Calculated properties

compound & space group & system & theory & remark & result \\
\hline
Cs$_2$YAsSe & P$\bar{6}$m2 & +0.8% axial strain in the [11$\bar{2}$0] direction & PET-OMat-S (machine-learned potential) & doubtful: it relaxed to a cell whose proportions differ from the given one's by over 8% & energy difference ΔE with respect to the unstrained lattice 0.066 meV per atom; axial stress under uniaxial loading (tensile positive) 0.013 GPa \\
In$_2$GaPAs$_2$ & Cm & - & HSE06 hybrid DFT & - & computed smallest valence-to-conduction band gap at the same k-point 1.000 eV \\
PbBi$_5$ & P$\bar{6}$2m & P = 6 GPa & PET-MAD-S 1.6 (machine-learned potential) & - & volume per atom 28.5 Å3/atom \\
AgNaNiF$_4$ & I4mm & - & GGA-PBEsol & doubtful & computed band gap 0.46 eV \\